First-principles data

crystal  system  functional  lowest optical-branch frequency at the BZ center (negative for an imaginary mode) [cm-1]
27R-SiC  under uniaxial strain of +3% in the [1-100] direction  HSE06  101.4